Simulation summary

Q: What does r2SCAN give for the (10-10) surface of Au3Cu [R-3m] (8.2 Å film)?
A: The surface energy per unit area is 1.1 J/m2.

Q: What does PBEsol give for a neutral In vacancy (site 1 of 5) in In5GaAs3Sb3 [Cm] (36-atom cell, from the pure elements) (remark: doubtful)?
A: The energy of formation is 2.1 eV.

Q: What does HSE06 give for FeNi5Pt8In2 [Fmmm]?
A: The net magnetic moment μ is 0.7 μB/atom.

Q: What does r2SCAN give for silver replacing palladium in SrPdPO5 [#15] (1 in 4) (remark: doubtful: a missing or small moment may come from starting with too little spin, or none)?
A: The near-Fermi-level density of states (DOS, window half-width ≈ 0.4 eV) is 0.255 states/eV per atom.

Task: estimate the vdW-DF2 result for In2GeSTe2 [#107].
Answer: theoretical band gap 0.0 eV

Task: estimate the r2SCAN+rVV10 result for Sc2Zr2Ti3MnP4 [Cmm2].
Answer: near-Fermi-level density of states (DOS, window half-width ≈ 0.4 eV) 0.577 states/eV per atom, electron spin polarization in an energy window around EF 0.72 % and maximum atom-resolved spin moment 3.167 Bohr magnetons

Task: estimate the SOGGA result for the (110) surface of Ti3Nb2Ru5 [P4/mmm] (6.5 Å film).
Answer: vacuum work function 4.6 eV

Q: What does r2SCAN give for Ag3AuC4N4S4 [#1]?
A: The mh* (harmonic average over directions) is 1.251 m₀ and the mixing enthalpy with respect to C2/c AgCNS and C2/c AuCNS is 2.713 meV per atom.

Q: What does HISS give for the Ag2TlAsS4 (010) surface [#23] (13.6 Å film) (remark: doubtful: the cells may differ in a second way, such as a distortion that only some of them made, so their differences needn't come from the stated change)?
A: The theoretical minimum vertical band gap is 2.643 eV.

Q: What does TM give for gallium replacing magnesium (site 1 of 2) in ordered Mg0.5Cd0.5Te [#160] (1 in 8) (remark: doubtful: the moment doesn't fit the electron count, so bands are partly filled on this k-mesh)?
A: The cell spin magnetic moment is 0.556 Bohr magnetons and the maximum atom-resolved spin moment is 0.137 Bohr magnetons.

Q: What does MACE-MPA-0+D3(BJ) (machine-learned potential) give for ordered Mg0.25Cd0.75Se [#215]?
A: The VRH shear modulus G is 12.70 GPa, the polycrystalline Young's modulus (Hill) is 34.83 GPa, the C11 is 53.81 GPa, the C12 is 40.93 GPa, the C44 is 19.95 GPa and the νH is 0.372.

Task: estimate the rev-vdW-DF2 result for a neutral calcium vacancy defect in Ca2Pt4Ga3Al [#115] (30-atom cell, from the pure elements) (remark: doubtful: it includes the strain energy of another functional's geometry).
Answer: energy of formation 3.3 eV

Task: estimate the PBEsol result for a neutral Li vacancy in Li2SrSiO4 [I-42m] (32-atom cell).
Answer: theoretical largest eigenvalue gap in the neighborhood of the Fermi level 5.116 eV and theoretical occupied-unoccupied gap 0.000 eV

Q: What does WC give for the Nb4VMn5 (110) surface [#123] (4.2 Å film) (remark: doubtful)?
A: The vacuum work function is 4.4 eV.

Q: What does BLYP give for BaSrSi [#62]?
A: The formation energy per atom is -0.4 eV/atom.

Q: What does SG4 give for the HgZn2S2Te (100) surface [#44] (8.0 Å film)?
A: The VBM depth below vacuum is 5.4 eV.

Q: What does r2SCAN give for oxygen replacing fluorine (4-fold site) in NaF3 [#166] (1 in 24)?
A: The unit-cell edge length a is 3.617 Å, the c lattice constant is 15.99 Å, the mean shortest interatomic distance from the doping site is 1.367 Å and the ΔV_atom/V_atom is 1.391 %.

Q: What does LDA give for P substituting for S (site 2 of 3) in La3CuGeS7 [P63] (1 in 14) (remark: doubtful: the moment doesn't fit the electron count, so bands are partly filled on this k-mesh)?
A: The cell spin magnetic moment is 0.731 Bohr magnetons and the maximum atom-resolved spin moment is 0.347 Bohr magnetons.

Q: What does PET-OMat-S (machine-learned potential) give for sodium replacing potassium (next to 6 Bi and 8 K) in K5AuBi2 [#166] (1 in 20)?
A: The energy of substitution is 0.3 eV.

Task: estimate the r2SCAN result for the ZrTi2C3 (110) surface [#139] (6.7 Å film).
Answer: near-Fermi-level density of states (DOS, window half-width ≈ 0.2 eV) 0.185 states/eV per atom

Q: What does PBEsol give for the Ba2RhNi2 (10-10) surface [#166] (3.7 Å film) (remark: doubtful: a label or description may not fit the structure that was computed)?
A: The net magnetic moment μ is 0.1 μB/atom.

Task: estimate the MVS result for the Y2CN2O2 (11-20) surface [#164] (9.2 Å film).
Answer: VBM depth below vacuum 4.8 eV

Task: estimate the r2SCAN+SOC result for a neutral Pt-on-Zr antisite in Zr2V3Pt [P63/mmc] (36-atom cell, from the pure elements) (remark: doubtful: it includes the strain energy of another functional's geometry).
Answer: energy of formation 0.1 eV

Task: estimate the B1WC result for Ag2CdGeTe4 [#82] (remark: doubtful).
Answer: theoretical largest eigenvalue gap in the neighborhood of the Fermi level 0.734 eV

Task: estimate the MACE-MPA-0 (machine-learned potential) result for a neutral titanium vacancy defect (6-fold site) in Ti2Te3 [#148] (30-atom cell, Te-rich).
Answer: energy of formation -0.3 eV

Q: What does rMS-RPBEl give for Zr3Ti2Al3 [C2] (remark: doubtful: it includes the strain energy of another functional's geometry)?
A: The mixing enthalpy with respect to Fmmm Ti5Al3 and Fmmm Zr5Al3 is -1.992 meV per atom.

Q: What does PET-OMAD-S (machine-learned potential) give for the (110) surface of Y4ZnAl3 [P4/mmm] (12.4 Å film)?
A: The surface energy per unit area is 1.1 J/m2.

Task: estimate the SOGGA11 result for palladium replacing copper in Nb5Cu4Si4 [#87] (1 in 12).
Answer: near-Fermi-level density of states (DOS, window half-width ≈ 0.4 eV) 0.376 states/eV per atom

Task: estimate the v2-sregTM result for the Zr4CoNi (100) surface [#97] (12.7 Å film).
Answer: vacuum work function 3.0 eV

Q: What does LDA give for a thin film exposing the (001) face of Cu2Al (about 11 Å thick, with Sn for the outermost Al)?
A: The near-Fermi-level density of states (DOS, window half-width ≈ 0.2 eV) is 0.332 states/eV per atom.

Q: What does r2SCAN give for V4GeSe8 [#216]?
A: The near-Fermi-level density of states (DOS, window half-width ≈ 0.4 eV) is 0.442 states/eV per atom, the electron spin polarization in an energy window around EF is 84.49 % and the maximum atom-resolved spin moment is 1.888 Bohr magnetons.

Task: estimate the HSE06 result for tin replacing aluminum in K2AlH5 [#123] (1 in 4) (remark: doubtful: the moment doesn't fit the electron count, so bands are partly filled on this k-mesh).
Answer: theoretical largest eigenvalue gap in the neighborhood of the Fermi level 1.783 eV, theoretical occupied-unoccupied gap 0.000 eV, cell spin magnetic moment 0.750 Bohr magnetons and maximum atom-resolved spin moment 0.179 Bohr magnetons